Nb2RhCo2 (#127) by GGA-PBEsol -> elastic stiffness coefficient c33 338.1 GPa, elastic stiffness coefficient c44 109.3 GPa, VRH Poisson's ratio 0.323, polycrystalline longitudinal sound velocity 6.161 km/s, polycrystalline transverse sound velocity 3.151 km/s, elastic-constant Debye temperature TD 439.8 K
Ru9Ir7 (#156) by GGA-PBEsol -> elastic stiffness coefficient c33 696.1 GPa, elastic stiffness coefficient c44 130.4 GPa, VRH Poisson's ratio 0.293
ScPd2Zn3 (#191) by GGA-PBEsol -> elastic stiffness coefficient c33 250.1 GPa, elastic stiffness coefficient c44 45.87 GPa, VRH Poisson's ratio 0.332
CaZn4Si3 (#123) by HSE06 hybrid DFT -> elastic stiffness coefficient c33 132.3 GPa, elastic stiffness coefficient c44 56.18 GPa, VRH Poisson's ratio 0.264
BaMnCoP2 (I-4m2) by GGA-PBEsol -> elastic stiffness coefficient c33 118.5 GPa, elastic stiffness coefficient c44 57.85 GPa, VRH Poisson's ratio 0.241, polycrystalline longitudinal sound velocity 5.452 km/s, polycrystalline transverse sound velocity 3.186 km/s, elastic-constant Debye temperature TD 406.3 K
LaCuGa (#189) by GGA-PBEsol -> elastic stiffness coefficient c33 130.0 GPa, elastic stiffness coefficient c44 50.35 GPa, VRH Poisson's ratio 0.307, polycrystalline longitudinal sound velocity 3.998 km/s, polycrystalline transverse sound velocity 2.108 km/s, elastic-constant Debye temperature TD 258.8 K
Pt8In (#139) by GGA-PBEsol -> elastic stiffness coefficient c33 329.5 GPa, elastic stiffness coefficient c44 93.49 GPa, VRH Poisson's ratio 0.370, polycrystalline longitudinal sound velocity 4.234 km/s, polycrystalline transverse sound velocity 1.925 km/s, elastic-constant Debye temperature TD 259.6 K
Zr2V3Pt (P63/mmc) by GGA-PBEsol -> elastic stiffness coefficient c33 311.4 GPa, elastic stiffness coefficient c44 77.81 GPa, VRH Poisson's ratio 0.322, polycrystalline longitudinal sound velocity 5.558 km/s, polycrystalline transverse sound velocity 2.851 km/s, elastic-constant Debye temperature TD 376.0 K
V2Pd (#129) by r2SCAN meta-GGA -> elastic stiffness coefficient c33 241.5 GPa, elastic stiffness coefficient c44 46.76 GPa, VRH Poisson's ratio 0.374, polycrystalline longitudinal sound velocity 5.601 km/s, polycrystalline transverse sound velocity 2.514 km/s, elastic-constant Debye temperature TD 351.9 K
InBN2 (#122) by GGA-PBEsol -> elastic stiffness coefficient c33 251.0 GPa, elastic stiffness coefficient c44 174.4 GPa, VRH Poisson's ratio 0.271, polycrystalline longitudinal sound velocity 7.699 km/s, polycrystalline transverse sound velocity 4.313 km/s, elastic-constant Debye temperature TD 674.3 K
MgCu2Se2 (#166) by GGA-PBEsol -> elastic stiffness coefficient c33 175.9 GPa, elastic stiffness coefficient c44 25.04 GPa, VRH Poisson's ratio 0.324, polycrystalline longitudinal sound velocity 4.497 km/s, polycrystalline transverse sound velocity 2.297 km/s, elastic-constant Debye temperature TD 294.3 K
Fe2P-type Pt2Ge by r2SCAN meta-GGA -> elastic stiffness coefficient c33 209.6 GPa, elastic stiffness coefficient c44 73.35 GPa, VRH Poisson's ratio 0.410, polycrystalline longitudinal sound velocity 3.812 km/s, polycrystalline transverse sound velocity 1.487 km/s, elastic-constant Debye temperature TD 201.4 K
Li2PbGeCl6 (#146) by GGA-PBEsol -> elastic stiffness coefficient c33 27.12 GPa, elastic stiffness coefficient c44 9.11 GPa, VRH Poisson's ratio 0.314, polycrystalline longitudinal sound velocity 2.899 km/s, polycrystalline transverse sound velocity 1.511 km/s, elastic-constant Debye temperature TD 176.3 K
Rh5Zn (#123) by GGA-PBEsol -> elastic stiffness coefficient c33 343.1 GPa, elastic stiffness coefficient c44 158.0 GPa, VRH Poisson's ratio 0.280, polycrystalline longitudinal sound velocity 5.998 km/s, polycrystalline transverse sound velocity 3.318 km/s, elastic-constant Debye temperature TD 462.9 K
ZrRu2Ge2 (#139) by r2SCAN meta-GGA -> elastic stiffness coefficient c33 289.0 GPa, elastic stiffness coefficient c44 52.23 GPa, VRH Poisson's ratio 0.344, polycrystalline longitudinal sound velocity 5.510 km/s, polycrystalline transverse sound velocity 2.687 km/s, elastic-constant Debye temperature TD 352.2 K
TiMo3N4 (#194) by GGA-PBEsol -> elastic stiffness coefficient c33 823.0 GPa, elastic stiffness coefficient c44 261.1 GPa, VRH Poisson's ratio 0.265